{"formula": "quicklime", "sg": "Fm-3m", "case": "tensile loading in the [100] direction, uniaxial stress state", "xc": "HSE06 on r²SCAN geometries", "remark": "the same calculation in r2SCAN missed its lab check; in r2SCAN an instability sets in before the peak", "estimated ideal tensile strength σ_ideal at the r2SCAN peak-stress strain [GPa]": 11.9}
{"formula": "silicon", "sg": "P6_3/mmc", "case": "hexagonal-diamond structure, in tension along [0001], other stresses relaxed", "xc": "r2SCAN", "remark": "this method missed its lab check", "ideal tensile strength σ_ideal at the first Cauchy stress maximum [GPa]": 21.4, "σ_ideal/E": 0.098}